Simulation summary

| Crystal | Case | Theory | Remark | log K at 25 °C | Standard reaction Gibbs energy at 25 °C [kJ mol⁻¹] |
|---|---|---|---|---|---|
| the aqueous equilibrium [TiO(OH)4]²⁻ + C2H6O2 ⇌ [TiO(C2H4O2)(OH)2]²⁻ + 2 H2O | ligand, in any protonation state: ethylene glycol | ωB97M-V/SMD//B3LYP-D4 with 12 explicit outer waters | not checked against measurements, and ωB97M-V/SMD's mean absolute error on binding constants is 2.5 log units | 4.2 | -23.7 |